DFT results

According to MACE-MPA-0 (machine-learned potential), cubic NaLaTa2O6 (Fm-3m) has a bulk modulus B of 207 GPa.
At the SevenNet-l3i5 (machine-learned potential) level, tetragonal VCrIr6 (P4/mmm) shows a bulk modulus B of 326 GPa.
According to DFT (PBEsol), Rb2Sn2AsBi (P3m1) has a bulk modulus B of 24 GPa.
At the EAM (force field) level, W5Ni (Cmmm) shows a bulk modulus B of 257 GPa.
At the DFT (PBEsol) level, Zr4TiC2Se (P-6m2) shows a bulk modulus B of 137 GPa.
According to MACE-MPA-0 (machine-learned potential), orthorhombic TiV2Mo (Immm) (on the lattice of TiV2Cr) has a bulk modulus B of 247 GPa.
At the MACE-MPA-0 (machine-learned potential) level, rhombohedral Ti3VWN5 (R3m) shows a bulk modulus B of 257 GPa.
At the PET-OMat-S (machine-learned potential) level, tetragonal ScTiNi2 (P4/mmm) shows a bulk modulus B of 122 GPa.
At the r2SCAN meta-GGA level, orthorhombic tantalum arsenide (Cmcm) shows a bulk modulus B of 182 GPa.
At the PET-MAD-S 1.6 (machine-learned potential) level, monoclinic MgZn3W4S16 (C2) shows a bulk modulus B of 26 GPa.
According to AM05, tetragonal MgCd2ZnS4 (P-42m) has a bulk modulus B of 63 GPa.
According to DFT (PBEsol), trigonal Ni2AuCuSn4 (P-3m1) has a bulk modulus B of 112 GPa.